DFT results

formula & space group & case & theory & result \\
\hline
strontium niobium oxide Sr2NbO4 & #139 & - & r²SCAN+rVV10 & maximum on-site magnetic moment 0.31 Bohr magnetons; magnetic polarization J 0.00 T; magnitude of the spin polarization at the Fermi level 0.00 %; energy of the lowest non-ferromagnetic order relative to the ferromagnetic state -8 meV per magnetic atom \\
Rb2HgSe2 & Ibam & (112) surface & r²SCAN+rVV10 & γ_surf 0.31 J m-2 \\
barium bismuth oxide BaBi2O4 & #12 & - & DD-RSH-CAM with spin-orbit coupling & calculated excess of the smallest direct bandgap over the fundamental bandgap at the DD-RSH-CAM level 0.08 eV \\
mercury cadmium telluride HgCd2Te3 & #9 & start: r²SCAN & GW (G0W0 from r²SCAN) & calculated VBM–CBM gap 1.05 eV \\
magnesium zirconium oxide MgZr2O5 & #63 & neutral missing oxygen atom (v_O), oxygen chemical potential at its upper limit & DFT (r2SCAN) & formation enthalpy 6.72 eV \\
nickel gold antimonide NiAuSb2 & #164 & - & DFT (r2SCAN) & D_calc 10.18 g/cm^3; decomposition energy (negative if stable) 12 meV atom⁻¹; E_coh 3.43 eV atom⁻¹; N(E_F) 0.40 per eV per atom \\
gallium aluminum antimonide GaAl4Sb5 & #44 & - & r²SCAN+rVV10 & energy cost of the most favourable interchange of two atoms of different species 0.00 eV \\
Na12Co4(CO3)4(PO4)3(SeO4) & P1 & - & r²SCAN+U & D_calc 3.22 g/cm^3; decomposition energy (negative if stable) 37 meV atom⁻¹ \\